Calculated properties

SiCl2SiCl3 adsorbed on Si-terminated IrSi(011) (axes b < a < c) precovered with 10.2 P per nm² (1.57 nm² cell) was studied in rev-vdW-DF2 (remark: this method missed its lab check on clean surfaces; the surface itself rearranges; an adsorbed state may be short-lived), where its formation energy relative to HCl(g), SiH4(g) and H2(g) equals -4.73 eV and its ΔE_ads relative to the clean surface (positive = weaker adsorption) equals 1.06 eV.
Within optB88-vdW//rev-vdW-DF2, SiH3 on Si-terminated Mo3Si(110) with 8.9 Cl atoms per nm² preadsorbed (A = 1.35 nm²) (remark: the same calculation in rev-vdW-DF2 missed its lab check on clean surfaces; the layer rearranges into a higher form than its reference, and a lower one may exist) is found to have a ΔEf [SiH4(g)/H2(g) reference] of 0.71 eV and a ΔE_ads relative to the clean surface (positive = weaker adsorption) of 1.69 eV.
interstitial-type O defect near the boundary of non-crystalline HfO2 on non-crystalline Al2O3 (0.3 Å into the amorphous Al2O3 from interface 2, bonded to 2 Al + 1 Hf at charge 0, bonded to 2 Al + 1 Hf at charge -2, Fermi level at the VBM of amorphous HfO2, against O2 molecules) was studied in HISS (remark: one site in one model; includes a wider rearrangement of the stack; the defect moves or rebonds away from this site; not converged with the cell's size; not checked against measurements), where its E_f (q = -2) equals 5.21 eV.
Al(CH2CHCH2)Cl adsorbed on Al-terminated NiAl(100) was studied in optB88-vdW//rev-vdW-DF2 (remark: the same calculation in rev-vdW-DF2 missed its lab check), where its formation energy (reference phases: Al(s), CH4(g), HCl(g), H2(g)) equals -0.39 eV.
SiH3SiH2 adsorbed on Ir(111) precovered with 1.9 hfac per nm² (1.61 nm² cell, hfac: hexafluoroacetylacetonate) was studied in rev-vdW-DF2 (remark: this method missed its lab check on clean surfaces; an adsorbed state may be short-lived; only a state on top of the layer, and a chemisorbed one may have been missed), where its ΔEf [SiH4(g)/H2(g) reference] equals 1.45 eV.
O interstitial in low-density amorphous InGaZnO4 (5.53 g/cm³) (site hosting a peroxide anion at net defect charge 0, cation–O distances 1.94 Å (Ga) and 2.19 Å (In) for one atom, 2.02 Å (Ga) and 2.14 Å (In) for the other, electron chemical potential at the CBM, ½O2 reference state) was studied in DFT-r2SCAN (remark: a learned potential made the glass; not checked against measurements, and a related check on crystals missed; one site in one model), where its E_f (q = 0) equals 0.71 eV and its E_f (q = -2) equals -1.22 eV.
the hydrogen interstitial (H_i) in the vicinity of the SiO2–4H-SiC(11-20) interface (d = 2.2 Å into a-SiO2 (interface 1), coordination 1 O for charge +1 and 1 O for charge -1, Fermi level at the 4H-SiC valence-band maximum, μ from H2 molecules) was studied in DFT-r2SCAN (remark: one site in one model; the defect moves or rebonds away from this site; the H stays a proton, with its electrons on the stack's own atoms; not checked against measurements), where its E_f (q = 0) equals -0.45 eV.
interstitial O in amorphous In-Ga-Zn oxide (In:Ga:Zn = 2:1:2) (at a site where it rests at charge 0 as a peroxide ion, with O bonded to Ga at 2.12 Å, In at 2.23 Å, and O bonded to Ga at 1.94 Å, Zn at 1.97 Å, Fermi level at the conduction band minimum, against ½O2) was studied in HISS (remark: a learned potential made the glass; not checked against measurements, and a related check on crystals missed; one site in one model), where its E_f (q = -2) equals -1.68 eV.
an O vacancy near the interface of a HfO2 and SiO2 bilayer on Si(110), HfO2 outermost (1.9 Å into the amorphous SiO2 from interface 1, the upper (110) face of Si against SiO2, at a site bonded to 2 Si, Fermi level at the VBM of Si, against O2 molecules) was studied in DFT-HSE06 (remark: one site in one model; a nearby site is lower; a lower state of another sort isn't counted; not checked against measurements), where its E_f (q = +1) equals 5.69 eV.
Within HISS, near-interfacial V_O in an amorphous ZrO2/Al2O3 bilayer, both layers amorphous (d = 0.0 Å from interface 1 into a-Al2O3, first shell 2 Al / 1 Zr, EF = EV (a-ZrO2), μ ref. O2 molecule) (remark: one site in one model; a lower structure may be missing; not checked against measurements) is found to have an E_f (q = +2) of -4.17 eV.
CH3CHOH on Mo(110) with preadsorbed ethylbenzene (1.7 molecules/nm²) (1.75 nm² cell, PhEt: ethylbenzene) was studied in optB88-vdW//rev-vdW-DF2 (remark: the same calculation in rev-vdW-DF2 missed its lab check on clean surfaces; the search may have missed a lower arrangement of the layer), where its formation energy relative to CH4(g), H2O(g) and H2(g) equals 1.17 eV.
CHOH on CH3-precovered Ru(0001) (5.9 CH3/nm²) (A = 1.02 nm²) was studied in rev-vdW-DF2 (remark: this method missed its lab check on clean surfaces; an adsorbed state may be short-lived), where its formation energy relative to CH4(g), H2O(g) and H2(g) equals 1.49 eV and its ΔE_ads relative to the clean surface (positive = weaker adsorption) equals 0.34 eV.